DFT results

[MS-B86bl] MoTe2F (space group R-3m): calculated band gap = 0.00 eV
[HSE12] Cu2CdSiSe2Te2 (space group C2), on the lattice of Cu2CdSiS2Te2: calculated band gap = 1.93 eV
[DFT-HSE06] Cd2SnPbP3As (space group P1): calculated band gap = 0.39 eV
[HSE06+D3(BJ)] Pt3PdTe8 (space group R-3m), lattice parameters set to Pt3PdSe8 values: calculated band gap = 0.00 eV